low-density amorphous InGaZnO4 (5.53 g/cm³), In atom (bonded to 5 O; to 6 O without the defect; 2.50 Å from the defect) at an O vacancy (charge 0; the missing O was bonded to 2 In, 1 Ga and 1 Zn; nearest metals Ga at 1.4 Å, Zn at 1.6 Å, In at 2.5 Å, In at 2.9 Å and Ga at 3.1 Å)
functional: DFT (r2SCAN)
remark: such values missed their lab check, which had only other elements; a learned potential made the glass
quadrupole coupling C_Q of ¹¹⁵In: 155 MHz
field-gradient asymmetry η: 0.39